Computed values

CH3NH2* → CH3NH* + H* on Cu(111)
functional: harmonic transition-state theory on RPBE//rev-vdW-DF2
log₁₀ of the forward rate constant kf (s⁻¹) at 200 °C: -3.3
log₁₀ of the forward rate constant kf (s⁻¹) at 300 °C: -0.5
log₁₀ of the forward rate constant kf (s⁻¹) at 400 °C: 1.5
log10 of the reverse rate constant in s⁻¹ at 300 °C, per site at unit coverages: 5.7
log10 of the reactive sticking probability at 300 °C: -15.6

elementary step CCHCHCC* → CHCC* + CHC* on CoAl(110) with mixed Al/Co termination
functional: harmonic transition-state theory on optB88-vdW//rev-vdW-DF2
remark: the same calculation in rev-vdW-DF2 missed its lab check on barriers
log₁₀ of the forward rate constant kf (s⁻¹) at 200 °C: -5.0
log₁₀ of the forward rate constant kf (s⁻¹) at 300 °C: -1.9
log₁₀ of the forward rate constant kf (s⁻¹) at 400 °C: 0.3
log10 of the reverse rate constant in s⁻¹ at 300 °C, per site at unit coverages: 6.8

reaction ScCl3* + AlI2* → AlClI2* + ScCl2* on the Al/Sc-terminated Al3Sc(111) surface
functional: harmonic transition-state theory on RPBE//rev-vdW-DF2
remark: the barrier may be too low, as DFT didn't follow the whole path
base-10 logarithm of the per-site forward rate constant in s⁻¹ at 200 °C and unit coverages: 5.1
base-10 logarithm of the per-site forward rate constant in s⁻¹ at 300 °C and unit coverages: 6.4
base-10 logarithm of the per-site forward rate constant in s⁻¹ at 400 °C and unit coverages: 7.3
log10 of the reverse rate constant in s⁻¹ at 300 °C, per site at unit coverages: 12.0

the reaction RuO(CH2CHCHCH2)* → RuO* + CH2CHCHCH2* on Ru(10-15)
functional: harmonic transition-state theory on r²SCAN+rVV10//rev-vdW-DF2
remark: the same calculation in rev-vdW-DF2 missed its lab check on barriers; a bond is so stretched that an adsorbate may be little more than its pieces; the path may not begin at the reactant's pose; no saddle, as the path falls straight to the products
log₁₀ of the forward rate constant kf (s⁻¹) at 200 °C: 9.8
log₁₀ of the forward rate constant kf (s⁻¹) at 300 °C: 10.2
log₁₀ of the forward rate constant kf (s⁻¹) at 400 °C: 10.5

PFO* → PO* + F* on Mo(110)
functional: harmonic transition-state theory on optB88-vdW//rev-vdW-DF2
remark: the same calculation in rev-vdW-DF2 missed its lab check on barriers
log₁₀ of the forward rate constant kf (s⁻¹) at 200 °C: 7.4
log₁₀ of the forward rate constant kf (s⁻¹) at 300 °C: 8.4
log₁₀ of the forward rate constant kf (s⁻¹) at 400 °C: 9.1
log10 of the reverse rate constant in s⁻¹ at 300 °C, per site at unit coverages: 0.9

reaction cyclo[C(CF3)CHC(CF3)OSiO]* → SiOC(CF3)(CHC(CF3)(O))* on Rh(111)
functional: harmonic transition-state theory on RPBE//rev-vdW-DF2
log₁₀ of the forward rate constant kf (s⁻¹) at 200 °C: 6.9
log₁₀ of the forward rate constant kf (s⁻¹) at 300 °C: 7.9
log₁₀ of the forward rate constant kf (s⁻¹) at 400 °C: 8.5
log10(k_−1/s⁻¹), reverse step, T = 300 °C: 11.4

the reaction Al(N(CH3)2)3* → Al(N(CH3)2)2* + N(CH3)2* on Al-terminated γ-TiAl(110)
functional: harmonic transition-state theory on optB88-vdW//rev-vdW-DF2
remark: the same calculation in rev-vdW-DF2 missed its lab check on barriers
log₁₀ of the forward rate constant kf (s⁻¹) at 200 °C: 5.8
log₁₀ of the forward rate constant kf (s⁻¹) at 300 °C: 6.9
log₁₀ of the forward rate constant kf (s⁻¹) at 400 °C: 7.8
log10 of the reverse rate constant in s⁻¹ at 300 °C, per site at unit coverages: 4.1
log10 of the reactive sticking probability at 300 °C: 0.0

Ti(N(CH3)2)(NH3)* → Ti(NH3)* + N(CH3)2* on the N/Ti-terminated TiN(100) surface
functional: harmonic transition-state theory on RPBE//rev-vdW-DF2
remark: only an estimate, as no saddle converged
log₁₀ of the forward rate constant kf (s⁻¹) at 200 °C: 1.4
log₁₀ of the forward rate constant kf (s⁻¹) at 300 °C: 3.2
log₁₀ of the forward rate constant kf (s⁻¹) at 400 °C: 4.5
log10 of the reverse rate constant in s⁻¹ at 300 °C, per site at unit coverages: 12.0